First-principles data

Rb2KGdI6 in C2, #5 | r2SCAN+rVV10 | local magnetic moment on Gd: 7.01 μ_B